- amorphous InGaZnO4 of low density (5.53 g/cm³), 9 non-hydroxyl O atoms (those within 4 Å of the defect) at interstitial H (charge +1; as a hydroxyl; nearest metals In at 2.6 Å, Ga at 2.6 Å, In at 3.0 Å, Ga at 3.0 Å and Zn at 3.5 Å): r²SCAN (remark: not checked against measurements; a learned potential made the glass; includes a lasting rearrangement of the glass; without the cell's charged background, about 0.2 eV higher per unit of positive charge) mean initial-state O 1s binding-energy shift (relative to the same atoms without the defect) -0.15 eV